Simulation summary

With MGGAC, we obtain for Sc2BiS [R-3m] an electronic DOS in a window of about ±0.2 eV centered on the Fermi energy of 0.479 states/eV per atom and a ⟨v_F⟩ of 4.628 10⁵ m/s.

With DFT-HSE06, we obtain for FeRh4ZnCd2 [P4/mmm] (remark: not the ground state) an electronic DOS in a window of about ±0.2 eV centered on the Fermi energy of 0.344 states/eV per atom, a spin polarization P close to the Fermi level of -44.05 % and a maximum spin magnetic moment on a single atom of 3.742 μ_B.